1. Pt3Cd2Cu (P-3m1, no. 164): DFT (PBEsol) DOS within ~0.2 eV of EF 0.545 states/eV per atom, G_Hill 52.60 GPa, E_VRH 144.1 GPa, elastic stiffness constant C11 262.8 GPa, elastic stiffness constant C12 131.0 GPa, elastic stiffness constant C13 149.2 GPa
2. ordered Zr0.5Hf0.5S1.5Te0.5 (P3m1, no. 156), +0.5% (0001) biaxial strain: DFT-LDA DOS within ~0.2 eV of EF 0.262 states/eV per atom, energy difference ΔE with respect to the unstrained lattice 0.479 meV atom⁻¹, mean in-plane stress (negative in compression) 0.699 GPa
3. Ta5Pd (Cmmm, no. 65): DFT (PBEsol) DOS within ~0.2 eV of EF 0.857 states/eV per atom, G_Hill 71.57 GPa, E_VRH 193.1 GPa, Poisson's ratio νH in the Hill approximation 0.349, longitudinal acoustic velocity (polycrystalline average) 4.339 km s⁻¹, vt (polycrystal) 2.089 km s⁻¹
4. SrPt2As2 (I4/mmm, no. 139): revTPSS DOS within ~0.2 eV of EF 0.436 states/eV per atom
5. Rh2PtCu3 (Amm2, no. 38): r2SCAN+SOC DOS within ~0.2 eV of EF 1.081 states/eV per atom
6. SrPdNiZn (R3m, no. 160): hybrid DFT (HSE06) DOS within ~0.2 eV of EF 0.404 states/eV per atom, Fermi velocity averaged over the Fermi surface 6.442 10⁵ m/s
7. Ta3W2V (P4/mmm): r2SCAN+SOC DOS within ~0.2 eV of EF 1.016 states/eV per atom
8. Ca3InO (Pm-3m, no. 221), P = 4 GPa: LAK DOS within ~0.2 eV of EF 0.617 states/eV per atom